Simulation summary

With r2SCAN meta-GGA, we obtain for the nearest metal to an H on metal at an O vacancy holding two H (charge +2) in amorphous mixed oxide of indium, gallium and zinc in the atomic proportions 2:1:3 (remark: such values missed their lab check, which had only other elements; a learned potential made the glass; some sites include a lasting rearrangement of the glass) a ¹¹⁵In C_Q magnitude (mean of 4 In sites) of 299 MHz, a lowest absolute value of C_Q(¹¹⁵In) across 4 sites occupied by indium of 200 MHz, a largest absolute ¹¹⁵In quadrupole coupling constant C_Q among 4 sites where the atom is In of 447 MHz and a ¹¹⁵In C_Q magnitude std. dev. (1σ, 4 In sites) of 105 MHz. With r2SCAN meta-GGA, we obtain for a metal with a share of the trapped electrons at interstitial H (charge -1; with two electrons trapped on metals) in amorphous In₂O₃ (a-In₂O₃) (remark: such values missed their lab check, which had only other elements; a learned potential made the glass; most sites may ionize in a larger cell; some sites aren't minima in HSE06; most sites include a lasting rearrangement of the glass; most sites are probably less stable than at charge +1) a ¹¹⁵In C_Q magnitude (mean of 63 In sites) of 227 MHz, a lowest absolute value of C_Q(¹¹⁵In) across 63 sites occupied by indium of 63 MHz, a largest absolute ¹¹⁵In quadrupole coupling constant C_Q among 63 sites where the atom is In of 440 MHz, a ¹¹⁵In C_Q magnitude std. dev. (1σ, 63 In sites) of 80 MHz, an average magnitude of C_Q = e²qQ/h for ¹¹⁵In over the 10 sites with In–O coordination number 3 of 307 MHz and an average magnitude of C_Q = e²qQ/h for ¹¹⁵In over the 41 sites with In–O coordination number 4 of 220 MHz. With LAK on r²SCAN geometries, we obtain for the nearest metal to an H on metal at interstitial H (charge -1) in amorphous mixed oxide of indium, gallium and zinc in the atomic proportions 2:3:1 (remark: such values missed their lab check, which had only other elements; a learned potential made the glass; some sites aren't minima in HSE06; some sites include a lasting rearrangement of the glass; most sites probably have a lower form) a ¹¹⁵In C_Q magnitude (mean of 11 In sites) of 272 MHz, a lowest absolute value of C_Q(¹¹⁵In) across 11 sites occupied by indium of 127 MHz, a largest absolute ¹¹⁵In quadrupole coupling constant C_Q among 11 sites where the atom is In of 403 MHz, a ¹¹⁵In C_Q magnitude std. dev. (1σ, 11 In sites) of 84 MHz, a ⟨abs(C_Q)⟩ of ¹¹⁵In over 5 sites bonded to 4 O and 1 H of 284 MHz and a ⟨abs(C_Q)⟩ of ¹¹⁵In over 6 sites bonded to 5 O and 1 H of 261 MHz. Calculations on the metal atom (of those within 4 Å) whose 1s level changes most at an O vacancy (charge +2) in amorphous In-Ga oxide (In:Ga = 3:1) with HSE06 on r²SCAN geometries (remark: such values missed their lab check, which had only other elements; a learned potential made the glass; some sites aren't minima in HSE06; some sites include a lasting rearrangement of the glass) yield a ¹¹⁵In C_Q magnitude (mean of 27 In sites) of 268 MHz, a lowest absolute value of C_Q(¹¹⁵In) across 27 sites occupied by indium of 97 MHz, a largest absolute ¹¹⁵In quadrupole coupling constant C_Q among 27 sites where the atom is In of 485 MHz, a ¹¹⁵In C_Q magnitude std. dev. (1σ, 27 In sites) of 92 MHz, an average magnitude of C_Q = e²qQ/h for ¹¹⁵In over the 6 sites with In–O coordination number 4 of 323 MHz and an average magnitude of C_Q = e²qQ/h for ¹¹⁵In over the 16 sites with In–O coordination number 5 of 271 MHz.